Simulation summary

Task: estimate the PBEsol ΔSCF on r²SCAN+rVV10 geometries result for a surface In atom (bonded to 5 O; 1.4 Å below the surface's top heavy atom) of amorphous InGaZnO<sub>4</sub> surface at a coverage of 6.9 OH per nm² (remark: its lab check passed, but had no case like this; one small patch, and a learned potential made the glass; the surface is metastable, as it has a lower form; its calibration, in a metal, may not carry over).
Answer: core-level In 3d5/2 binding energy (from the vacuum level, calibrated to one measured line) 449.52 eV

Q: What does r²SCAN+rVV10 give for layered hexagonal (held flat) AlN with Gd on 8.33% of the cation sites (clamped to the wurtzite phase's (0001) plane at +1% biaxial strain, one quasi-random Al44Gd4N48 cell)?
A: The mean Bader charge of Al is 2.52 e, the mean Bader charge of Gd is 1.83 e and the mean Bader charge of N is -2.46 e.

Task: estimate the r2SCAN meta-GGA result for an In atom (bonded to 6 O; 2.67 Å from the defect) at interstitial H (charge -1; as a hydroxyl; nearest metals In at 2.6 Å, In at 2.7 Å, In at 3.0 Å, In at 3.1 Å and In at 3.2 Å) in amorphous In<sub>2</sub>O<sub>3</sub> (remark: such values missed their lab check, which had only other elements; a learned potential made the glass; it may ionize in a larger cell; metals trap two of the electrons, and in HSE06 such forms are almost never as stable as charge +1; includes a lasting rearrangement of the glass).
Answer: quadrupole coupling C_Q of ¹¹⁵In -151 MHz and field-gradient asymmetry η 0.89

Task: estimate the transition-state theory on HSE06-D3(BJ)//r²SCAN+rVV10 with a CCSD(T) cluster correction result for the reaction Ge2H6(g) → GeH3* + GeH3* (dissociative adsorption; GeH3 goes to the Si atom and GeH3 to the Ge atom) at two bonded surface atoms (bare Si and bare Ge) on otherwise H-saturated Si(110) (1.25 nm² cell) (remark: r2SCAN+rVV10 missed its lab check on barriers).
Answer: log10 of the rate of crossing the barrier in s⁻¹ (from the gas at 1 Torr, per free site, 400 °C) -0.1, log10 of the rate of crossing the barrier in s⁻¹ (from the gas at 1 Torr, per free site, 600 °C) 0.3, log10 of the rate of crossing the barrier in s⁻¹ (from the gas at 1 Torr, per free site, 800 °C) 0.6, log10 of the rate of crossing the barrier in s⁻¹ (from the gas at 1 Torr, per free site, 1000 °C) 0.9, log10 of the rate constant of crossing the barrier in s⁻¹ (from the adsorbed state, 400 °C) 7.6 and log10 of the rate constant of crossing the barrier in s⁻¹ (from the adsorbed state, 600 °C) 8.7

Task: estimate the ωB97X-D3(BJ) result for the transition state of the gas-phase reaction MoCl5 + HOSiH2OSiH2OH → Mo(OSiH2OSiH2OH)Cl4 + HCl (doublet path; second reactant: a molecular model of a pair of neighbouring silanols; surface modeled: silica).
Answer: magnitude of the imaginary frequency 1017 cm-1, total Hirshfeld charge on the first reactant's atoms 0.05 e and net spin population on the first reactant's atoms 0.99

Q: What does HSE06 hybrid DFT give for Ge on N's site in beta-Si3N4 in P63/m (charge -2, spin 1/2, on the N site with 3 Si at a mean 1.74 Å, about Cs symmetry, nucleus: N with 3 Si at 1.72 to 1.76 Å, 3.09 Å from the atom with the most spin) (remark: this charge is never the stable one)?
A: The isotropic ¹⁴N hyperfine coupling a is 29.0 MHz, the axial ¹⁴N hyperfine coupling b (A∥ = a + 2b) is 1.76 MHz, the quadrupole coupling eQVzz/h of ¹⁴N is -2.30 MHz, the field-gradient asymmetry η is 0.06, the net spin on the atom (in its Voronoi cell) is 0.057 electrons and the net s spin on the atom (in its PAW sphere) is 0.009 electrons.

Task: estimate the r²SCAN+rVV10//rev-vdW-DF2 result for the NH<sub>2</sub>NH adsorbate on the Ru(0001) slab with a pre-existing adlayer of 1.9 Cp rings/nm² (1.59 nm² cell) (remark: the same calculation in rev-vdW-DF2 missed its lab check on clean surfaces; the clean surface's cell may differ in width).
Answer: change in adsorption energy from the clean surface (positive if weaker) 0.33 eV

Task: estimate the r²SCAN with HSE06 band edges result for Ru at an interstitial site in beta-MoSi<sub>2</sub> (remark: a lower state may be missing; this method missed its lab check).
Answer: highest stable charge 0.00 e and lowest stable charge -2 e

Task: estimate the BEEF-vdW on rev-vdW-DF2 geometries result for an ordered monolayer of the amine C12H27N (R-NH2 → RNH2*, R = dodecyl) on bare (111) surface of Cu<sub>2</sub>O (3.23 molecules per nm², 1 per cell) (remark: this kind of calculation missed its lab check; such changes were mostly too negative; a non-stoichiometric surface may be more stable; includes a rearrangement of the surface).
Answer: change in work function on coating (the step in the vacuum level, with no band bending) -2.41 eV

Task: estimate the r²SCAN+rVV10 result for (Mg, Sn)-codoped w-AlN with Mg on 12.5% and Sn on 12.5% of cation sites (stress-free, one quasi-random Al36Mg6Sn6N48 cell, single domain) (remark: not checked against measurements).
Answer: elastic constant C11 349 GPa, elastic constant C12 130 GPa, elastic constant C13 103 GPa, elastic constant C33 317 GPa and elastic constant C44 102 GPa

Task: estimate the r²SCAN+rVV10 result for a surface Ta atom (bonded to 5 N, and to O of the adsorbate; 0.6 Å below the adsorbate-free surface's top heavy atom; one of 2 alike) beside intact adsorbed HCOOH on distorted cubic TaN(100) without adsorbates (coverage 0.65 per nm²) (remark: the thin slab distorts; the surface is metastable, as it has a lower form; at best metastable, as a reacted form is lower).
Answer: shortest bond length Ta-N 2.21 Å, longest bond length Ta-N 2.32 Å and bond length Ta-O (to the adsorbate) 2.23 Å

Task: estimate the ωB97M-V/C-PCM//B3LYP-D4 result for the aqueous cleavage of the Si-H bond of Si(SiH3)3-H (a cluster model of silicon) by NH2O⁻ (3 further explicit waters, etchant at 1 mol/L, associative path) (remark: this method missed its lab check; the change with temperature is unreliable).
Answer: log10 of the Eyring rate per bond in s⁻¹ (80 °C, 1 mol/L of etchant) 0.3

Q: What does r²SCAN-D4//ωB97X-D3(BJ) give for gaseous BH(OH) (name: hydrido(hydroxo)boron) (remark: not checked against measurements)?
A: The vertical ionization energy is 8.57 eV, the adiabatic ionization energy is 7.15 eV, the adiabatic electron affinity is -0.11 eV and the anion vertical detachment energy is 0.15 eV.

Task: estimate the r²SCAN+rVV10 result for wurtzite AlN with Sc on 33.3% of the cation sites ((0001) film at +1% biaxial strain, one quasi-random Al32Sc16N48 cell, lowest unconstrained path found for polarization reversal in 48 formula units) (remark: not checked against measurements).
Answer: switching barrier 55.3 meV per formula unit

Q: What does ωB97M-V//ωB97X-D3(BJ) give for the gas-phase reaction MoH2Cp2 + C6H5OH → MoH(OC6H5)Cp2 + H2 (second reactant: a molecular model of a phenolic hydroxyl; surface modeled: an oxidised carbon mask, or a resist)?
A: The Eckart tunneling factor at the highest transition state (100 °C) is 1.3, the Eckart tunneling factor at the highest transition state (200 °C) is 1.2, the Eckart tunneling factor at the highest transition state (300 °C) is 1.1 and the Eckart tunneling factor at the highest transition state (400 °C) is 1.1.

Q: What does scalar-relativistic CCSD(T) give for an isolated system of one neutral silver atom and one neutral antimony atom (lowest electronic state found, classical scattering by the repulsive part of the potential, by centre-of-mass energy) (remark: not checked against measurements)?
A: The momentum-transfer cross section (at 100 eV) is 5.39 Å², the momentum-transfer cross section (at 300 eV) is 3.55 Å² and the momentum-transfer cross section (at 1000 eV) is 1.99 Å².

Q: What does r2SCAN meta-GGA give for GaN in P6<sub>3</sub>mc (wurtzite structure, in shear on (10-10) along [-12-10], other stresses relaxed) (remark: this method missed its lab check)?
A: The ideal shear strength (first peak of the true stress) is 20.7 GPa and the ratio of the ideal strength to the shear modulus is 0.183.

Q: What does optB88-vdW//rev-vdW-DF2 give for HCN* ⟶ CN* + H* at the Si-terminated (011) facet of RhSi (MnP structure type, lattice constants b < a < c) (remark: not checked against measurements)?
A: The reaction energy (each species adsorbed separately) is -0.09 eV.

Q: What does r²SCAN+rVV10 give for HCl on the rutile SnO<sub>2</sub> (110) surface, bare (coverage 0.78 per nm², reacted: split into Cl (on Sn) and H (on O), 1 Cl-H bond opened) (remark: not checked against measurements; depends on the slab's thickness)?
A: The reactive adsorption energy from the gas (negative if exothermic) is -2.47 eV.

Q: What does r²SCAN-D4//ωB97X-D3(BJ) give for the gas-phase ion-pair formation e⁻ + GeMe(vinyl) → GeMe⁺ + C2H3⁻ + e⁻ (remark: not checked against measurements)?
A: The thermochemical threshold energy at 0 K is 9.65 eV.

Q: What does r²SCAN+rVV10 give for a top Zr atom (originally bonded to 6 O) carrying 1 CH3COO (the surface has 1 H on its O atoms) on clean monoclinic ZrO<sub>2</sub>(-111) surface (1.33 nm² cell)?
A: The Bader charge of the Zr atom is 2.72 e, the total Bader charge of the ligands is -0.73 e, the outward displacement of the Zr atom is 0.05 Å, the length of the Zr atom's shortest bond to the surface is 2.09 Å and the number of the Zr atom's remaining bonds to the surface is 6.

Q: What does RPBE//rev-vdW-DF2 give for MoO<sub>2</sub>Cl<sub>2</sub>* → MoOCl<sub>2</sub>* + O* on Mo(110) (remark: the saddle has no imaginary mode on a rigid slab; it probably has a faster way to split; further bonds break past the saddle)?
A: The activation barrier from the adsorbed reactant is 0.07 eV and the energy of the transition state relative to the gas-phase reactant is -2.80 eV.

Q: What does DFT (PBEsol) give for wurtzite-phase Al<sub>0.75</sub>Sc<sub>0.25</sub>N in which phosphorus occupies 4.17% of the anion positions (stress-free, one quasi-random Al36Sc12P2N46 cell) (remark: the same calculation in r2SCAN+rVV10 missed its lab check)?
A: The optical permittivity perpendicular to c is 5.49 and the optical permittivity along c is 5.82.

Q: What does r²SCAN + T-matrix and Boltzmann transport give for Sb-site As in zinc-blende AlSb (neutral) (remark: this method missed its lab check)?
A: The threshold defect concentration (lowering the lattice thermal conductivity at 300 K by 10%) is 9.8e+18 cm⁻³ and the threshold defect concentration (lowering the lattice thermal conductivity at 300 K by 50%) is 2.1e+20 cm⁻³.